Crystal  Symmetry  Case  Theory  Remark  Result
5L-MoS2 in the AbA BcB AbA BaB AcA configuration  -  registry given bottom first, anions in caps  r2SCAN+rVV10  not checked against measurements  CBM energy at 0.53 of the distance from Γ to K, referenced to the top-surface vacuum level -4.445 eV; layer-resolved CBM weight (layer 1, numbered bottom to top) 6 %; layer-resolved CBM weight (layer 2, numbered bottom to top) 15 %; layer-resolved CBM weight (layer 3, numbered bottom to top) 38 %; layer-resolved CBM weight (layer 4, numbered bottom to top) 33 %; layer-resolved CBM weight (layer 5, numbered bottom to top) 8 %
Zr5AgPb3 intermetallic  No. 193  r2SCAN-optimized geometry  r2SCAN + spin-orbit coupling  -  ballistic conductance per unit area across the (0001) plane 0.536 ×10¹⁵ S/m²; ballistic conductance per unit area across the (10-10) plane 0.215 ×10¹⁵ S/m²; ballistic conductance per unit area across the (11-20) plane 0.217 ×10¹⁵ S/m²; ballistic conductance per unit area across the (10-11) plane 0.442 ×10¹⁵ S/m²
Mo(CO)3 adsorbed on Mo(111)  -  -  rev-vdW-DF2  this method missed its lab check  formation energy relative to Mo(s), CH4(g), H2O(g) and H2(g) 2.64 eV
amorphous In-Ga-Zn oxide (In:Ga:Zn = 2:1:2)  -  Zn atom (bonded to 4 O; 2.59 Å from the defect) at interstitial H (charge -1; as a hydroxyl; nearest metals Zn at 2.6 Å, In at 2.7 Å, In at 2.7 Å, Zn at 2.9 Å and In at 2.9 Å)  LAK on r2SCAN geometries  such values missed their lab check; a learned potential made the glass; it may ionize in a larger cell; metals trap two of the electrons, and in HSE06 such forms are almost never as stable as charge +1  nuclear quadrupole coupling constant C_Q of ⁶⁷Zn 31.9 MHz
amorphous Si3N4 with 4.3 NH2 and 4.3 NH per nm²  -  reaction [C5H7O2]* + Mo(NMe2)4 → NMe2* + [C5H7O2]Mo(NMe2)3 (Mo(NMe2)4 = tetrakis(dimethylamido)molybdenum) at a full inhibitor layer of acetylacetone (enol) (bound by Hacac + NH2* → C5H7O2* + NH3; 3.4 per nm²), less one molecule per cell,, 1.16 nm² cell, gas at 10 Pa  transition-state theory on HSE06-D3(BJ)//r2SCAN+rVV10  not checked against measurements; from a constrained structure, not a true saddle; its edge-sharing tetrahedra may be unusually reactive; one patch of a glass that a learned potential made; the slab has a lower form; with estimated vibrations  log10 of the first-order rate constant for reaction of the adsorbed species, in s⁻¹, at 250 °C -28.5
α-cristobalite SiO2(101) with 4.9 single silanols per nm²  -  surface O atom (bonded to Si, and to Hf of the adsorbate; 0.2 Å above the adsorbate-free surface's top heavy atom) beside the adsorbed product of the step O-H* + Hf(MeCp)2Me(OMe) → O-Hf(MeCp)2(OMe)* + CH4, coverage 0.61 per nm²  r2SCAN on r2SCAN+rVV10 geometries  the product may have lower forms  Bader atomic charge q(O) in the electronic ground state -1.46 e; Bader charge of O with the core hole (hole charge included) -0.84 e
In  I4/mmm  r2SCAN structure  r2SCAN + Boltzmann transport with a constant mean free path  this method missed its lab check; the mean Hall coefficient's sign depends on the scattering that is assumed; the bands' parts of the mean Hall coefficient nearly cancel, so unequal scattering could change even its sign  295 K ordinary Hall coeff. (low field, B along a, − for electrons, + for holes) -0.334 ×10⁻¹⁰ m³/C; ordinary part of the weak-field Hall coefficient at 295 K for H//c (RH < 0 if electron-like) 0.959 ×10⁻¹⁰ m³/C; ordinary RH at 295 K (low-field limit, directional average, negative if electron-like) 0.097 ×10⁻¹⁰ m³/C
gaseous AgCp  -  name: (cyclopentadienyl)silver  CCSD(T)//ωB97X-D3(BJ)  not checked against measurements  vertical ionization energy 7.55 eV; adiabatic ionisation energy 7.25 eV; E(neutral) − E(anion) with both at the neutral equilibrium geometry 1.20 eV; adiabatic EA 1.31 eV; VDE of the anion 1.56 eV
aqueous cleavage of the Sn-O bond of Sn(CH3)(OH)2-OSn(OH)2CH3 (a cluster model of a tin-oxo resist) by H2PO4⁻  -  3 additional explicit H₂O, etchant at 1 mol L⁻¹, path starting with binding of the new group at the metal center  r2SCAN-D4/SMD//B3LYP-D4  this method missed its lab check; in ωB97M-V/SMD it lies below a neighboring minimum, so is no barrier from that side; includes the metal's uptake of water; the metal may hold too few waters; forms with a further bridge, which can be much lower, were left out  Gibbs free energy of the second transition state (H transfer) relative to the separated reactants at 25 °C -53.6 kJ mol⁻¹
gas-phase reaction TeHMe → TeH + Me  -  -  PBE0-D3(BJ)  -  R(Te-C_LG) in the reactant, LG = leaving group 2.141 Å; total Wiberg-Mayer bond index to the leaving ligand 1.01; relaxed force constant of the bond that breaks 218 N/m; sum of Bader atomic charges over the leaving ligand in the reactant -0.18 e; vertical electronic dissociation energy (unrelaxed fragments) 285 kJ mol⁻¹
polar orthorhombic (Pca21) Hf0.5Zr0.5O2 with Ce on 3.12% of the cation sites  -  no applied stress, one SQS realization with cell contents Zr16Hf15CeO64  r2SCAN  -  ⟨ε^S⟩, static relative permittivity 24.4; clamped static relative permittivity along a (long axis) 21.1; strain-clamped static dielectric constant εbb 26.4; static relative permittivity εr along the polar c-axis at constant strain 25.6
TaZn2 intermetallic  No. 194  r2SCAN-optimized geometry  LAK + Boltzmann transport with a constant mean free path  the same calculation in r2SCAN missed its lab check; the mean Hall coefficient's sign depends on the scattering that is assumed  295 K ordinary Hall coeff. (low field, B along a, − for electrons, + for holes) 7.30 ×10⁻¹⁰ m³/C; ordinary part of the weak-field Hall coefficient at 295 K for H//c (RH < 0 if electron-like) -3.14 ×10⁻¹⁰ m³/C; ordinary RH at 295 K (low-field limit, directional average, negative if electron-like) 3.82 ×10⁻¹⁰ m³/C
hcp-Ru Σ7 (0001) twist GB with H at the boundary  -  interstitial occupancy, solute areal density of 2.26×10¹⁴ cm⁻²  r2SCAN  -  minimum H-Ru internuclear distance 2.00 Å; Bader charge of the H solute -0.24 e; change in grain boundary normal expansion with respect to the clean boundary 0.03 Å
amorphous InGaZnO4 of low density (5.53 g/cm³)  -  O atom (neighbours Ga at 1.84 Å (which has 4 O), Ga at 1.88 Å (4 O), Zn at 1.99 Å (4 O); 2.56 Å from the defect) at an O vacancy holding one H (charge +1; as H on metal; the missing O was bonded to 1 In, 1 Ga and 1 Zn; nearest metals Zn at 1.9 Å, In at 2.1 Å, Ga at 2.7 Å, Zn at 3.4 Å and Zn at 3.4 Å)  LAK ΔSCF on r2SCAN geometries  not checked against measurements; a learned potential made the glass; includes a lasting rearrangement of the glass; without the cell's charged background, about 0.2 eV higher per unit of positive charge  EB(O 1s) − ⟨EB(O 1s, defect-free film)⟩ 1.12 eV
gaseous Ga(O2CH)3  -  name: tris(formato)gallium  binary-encounter-Bethe (BEB) theory on Hartree-Fock orbitals with an ωB97M-V threshold  not checked against measurements  σ_max (total electron-impact ionization) 15.1 Å²; E(σ_max) for electron-impact ionization 102 eV
diamond cubic Si  No. 227  Re substitutional, spin-polarized, total moment 2 μB at charge state +1 and 1 μB at charge state 0  r2SCAN  one charge would lose its carrier to a band; such barriers missed their lab check, and real ones can be far lower  ΔEb for hole capture, q = 0 (classical, from potential energy curves along the configuration coordinate) 0.19 eV; non-radiative hole-capture barrier by Marcus theory, starting from charge state 0 0.20 eV
4H-CSi  -  complex of a C antisite on the Si site and a Si vacancy, 4H phase, S = 3/2 center at the Si h site and Si k site, net charge -1 e, local symmetry close to Cs  HSE06  such values missed their lab check; not corrected for spin contamination; values under 150 MHz may be the supercell's; D's sign means little  electron spin dipole-dipole part of the fine-structure parameter D 378 MHz; magnitude of the zero-field splitting parameter E (spin-spin contribution only) 123 MHz
isolated Zr atom on free-standing monolayer 1H-MoS2 with one Nb-for-Mo substitution  -  at its final position after adsorption  r2SCAN+rVV10  this method missed its lab check  out-of-plane distance from the center plane of the sheet 3.26 Å
Ni(CH3CH(CH3)NC(CH3)NC(CH3)CH3)(iPr-amd) adsorbed on Ni-terminated δ-Ni2Si(100) (axes b < a < c)  -  iPr-amd: N,N'-diisopropylacetamidinate  rev-vdW-DF2  some starts fell apart, so it may be short-lived  smallest bond length between Ni of the adsorbate and Si of the surface 2.30 Å; shortest Ni_ads–Ni_surf distance 2.59 Å; smallest bond length between C of the adsorbate and Ni of the surface 2.01 Å; smallest bond length between N of the adsorbate and Ni of the surface 1.93 Å; maximum C-C bond length within the adsorbate 1.54 Å; maximum Ni–N bond distance in the adsorbate 2.26 Å
hydroxylated monoclinic HfO2 (-111) facet with 2.3 terminal OH and 2.3 μ-OH groups per nm²  -  C atom (bonded to 3 H and O) of intact adsorbed MeOH, θ = 0.76 nm⁻²  PBEsol ΔSCF on r2SCAN+rVV10 geometries  its lab check passed, but had no case like this  C 1s binding energy (referenced to the vacuum level of the adsorbate-free surface, calibrated to one measured line) 291.47 eV
MoSi2  I4/mmm  -  PBEsol on rescaled r2SCAN geometries  not checked against measurements  area-normalised bulk conductance in the ballistic limit ([001] direction, 300 K) 0.141 ×10¹⁵ S/m²
an O vacancy in amorphous Ga-Zn oxide (Ga:Zn = 2:1)  -  168-atom sample no. 5, Fermi level at the conduction band minimum, against ½O2  r2SCAN  a learned potential made the glass; not checked against measurements; corrected for the glass's own relaxation  lowest defect formation energy over all sites, charge state 0 3.05 eV
amorphous-phase Si4O5N2  -  reaction Si-O + HF → Si-F + H-O of one molecule with one Si-O bond, one bond chosen for a low TS, 1.64 Å long, coordination 3 O + 1 N at the attacked Si and 2 Si at the leaving O, angle at that O 94°  PBE0-D3(BJ) on r2SCAN+rVV10 geometries  not checked against measurements; a learned potential made the glass  pre-reactive complex energy relative to the separated reactants (free molecule and empty glass) -0.46 eV
tetragonal (P42/nmc) ZrO2  -  clamped to the polar phase's (011) plane at +3% biaxial strain, in its own lowest orientation  r2SCAN+rVV10  the tetragonal cell is distorted, and is tetragonal only on average  average Bader charge of Zr 2.69 e; average Bader charge of O -1.34 e